[HSE06] Ga2AlAs3 (P3m1): theoretical minimum direct band gap = 1.340 eV
[r²SCAN+rVV10] Sn2Ge6Se5Te3 (Pm): theoretical minimum direct band gap = 0.723 eV